According to LDA, Sr2MoO5 [C2, monoclinic] (at 6 GPa) has a volume per atom of 15 Å^3/atom.